Computed values

With PBEsol, we obtain for the calcium copper phosphide CaCu4P2 [R-3m] ((0001) in-plane biaxial strain of +0.5%) a DOS near E_F (about ±0.2 eV) of 0.207 states/eV per atom, a strain energy per atom of 0.595 meV per atom and an average in-plane stress (tensile positive) of 1.322 GPa.

Calculations on IrAg3 intermetallic [Cmmm] with r2SCAN yield a DOS near E_F (about ±0.2 eV) of 0.689 states/eV per atom, a mean Fermi velocity ⟨v_F⟩ of 3.995 10⁵ m/s, an orientationally averaged unscreened plasma frequency of 5.295 eV and a ρ_0λ averaged over transport directions of 10.57 10⁻¹⁶ Ω m².

With PBEsol, we obtain for InLuOS [Cmme] a DOS near E_F (about ±0.2 eV) of 0.288 states/eV per atom.

With OFR2, we obtain for FeB2 [P6/mmm] (on the lattice of MoB2) a DOS near E_F (about ±0.2 eV) of 0.499 states/eV per atom, a mean Fermi velocity ⟨v_F⟩ of 3.552 10⁵ m/s, a spin polarization around the Fermi energy of -15.90 % and a largest local magnetic moment (spin contribution) of 2.900 μB.